First-principles data

Calculations on a neutral Ta-on-Nb antisite (site 3 of 3) in Hf4TaNb3N8 [Pm] (32-atom cell) with r2SCAN+SOC yield a density of states within about 0.4 eV of the Fermi energy of 0.250 states/eV per atom.
Calculations on tetragonal Ni₂AuIn₂(100) [P4/mbm] (10.3 Å slab) with DFT (PBEsol) yield a density of states within about 0.2 eV of the Fermi energy of 0.571 states/eV per atom.
Calculations on Hg substituting for In in AuAg2In [P4/mmm] (1 in 8) with HSE12s yield a density of states within about 0.4 eV of the Fermi energy of 0.276 states/eV per atom.
With DFT (PBEsol), we obtain for HgAl2Se2 [C2/m] a volume of 26.7 Å^3/atom.
Calculations on a neutral Ca vacancy in Ca2Au3Ga4Al [P-4m2] (30-atom cell) with r2SCAN+rVV10 yield a density of states within about 0.4 eV of the Fermi energy of 0.415 states/eV per atom.
Calculations on Ca3GeS4 [Pmm2] with GW (G0W0@r2SCAN) yield a calculated widest DOS gap near the Fermi level E_F of 1.745 eV and a calculated energy gap between occupied and unoccupied states of 1.745 eV.
With DFT (PBEsol), we obtain for a neutral vacancy on the Mo sublattice (site 2 of 5) in trigonal TaNbMo₅P₇ [P3m1] (cell size N_atoms = 42) a density of states within about 0.4 eV of the Fermi energy of 0.405 states/eV per atom.
With WC, we obtain for tetragonal Sc₃Cu₂Al(101) [P4/mmm] (9.2 Å slab) a workfunction of 2.98 eV.
With DFT (r2SCAN), we obtain for cubic SrLaAuGe(110) [F4̄3m] (5.3 Å slab) a valence band maximum below the vacuum level of 2.93 eV.
Calculations on Zr substituting for Sc in Mg9LaSc2 [C2/m] (1 in 6) with DFT-LDA (remark: doubtful: it includes the strain energy of another functional's geometry) yield a ΔE_sub of 0.55 eV.
With DFT (PBEsol), we obtain for an Al-on-Zn substitution in monoclinic MgCd₂ZnTe₄ [Pm] (1/4 substitution) a cell parameter a of 7.832 angstrom, a lattice parameter b of 4.533 angstrom, a unit-cell edge length c of 7.829 angstrom, a doped-site bond distance d_avg, averaged over the 4 nearest neighbours of 2.708 angstrom and a volume change per atom of 1.308 %.
Calculations on orthorhombic Ni₆GaAl₅ [Cmmm] with DFT-LDA (remark: doubtful: it includes the strain energy of another functional's geometry) yield an E_f of -0.64 eV/atom.